DFT results

Task: estimate the PET-OMat-S (machine-learned potential) result for HfRhIn5 intermetallic in P4/mmm, No. 123.
Answer: GH 28.76 GPa, Hill Young's modulus EH 77.06 GPa, elastic constant C11 127.3 GPa, elastic constant C12 46.26 GPa, elastic constant C13 67.07 GPa and elastic constant C33 106.6 GPa

Task: estimate the PET-MAD-S 1.6 (machine-learned potential) result for ordered Zr1.5Ti0.5CGa in P3m1, No. 156.
Answer: GH 97.25 GPa, Hill Young's modulus EH 233.4 GPa, elastic constant C11 269.8 GPa, elastic constant C12 66.52 GPa, elastic constant C13 63.90 GPa and elastic constant C33 241.1 GPa